HSE predicts that Cu on Zn's site in MgZnO2 (Pmc21) (an ordered alloy, with the pure elements as reservoirs) (remark: not checked against measurements) has an E$_{form}$ (E$_F$ at midgap) of 2.32 eV, a most stable charge state with the Fermi level at midgap of 0.00 e, a defect formation energy at the valence band maximum (q = +1) of 1.70 eV, a defect formation energy at the valence band maximum (q = 0) of 2.32 eV and a defect formation energy at the valence band maximum (q = -1) of 5.71 eV.